Calculated properties

1. Al_Si at the (110) twin boundary of MnP-type NiSi, substituting for Si 3.3 Å from the boundary plane, one solute atom per 0.68 nm²: r2SCAN (remark: not checked against measurements) segregation energy E_seg (zero: solute substituting in bulk NiSi, negative: bound) 0.00 eV